Simulation summary

Formula; Symmetry; System; Theory; Remark; a_iso(¹⁰⁷Ag) [MHz]; (A_∥ − A_iso)/2 for ¹⁰⁷Ag [MHz]
α-quartz silica; -; Ag interstitial (Ag_i), charge +2, spin 1/2, about C2 symmetry, nucleus: Ag with 6 O at 2.06 to 2.50 Å, part of the defect and with the most spin; DD-PBE0 on HSE06 geometries; "transition-metal guests' couplings missed their lab check; the orbital term is left out, and may be large"; 5.28; -44.9
InGaZnO4 (IGZO); P2/m; Ag-for-Ga substitution (Ag_Ga), Ga and Zn ordered in rows, charge -1, spin 1/2, about Cs symmetry, nucleus: Ag with 5 O at 2.09 to 2.23 Å, part of the defect and with the most spin; HSE06 hybrid DFT; "transition-metal guests' couplings missed their lab check; the orbital term is left out, and may be large"; 88.2; -36.2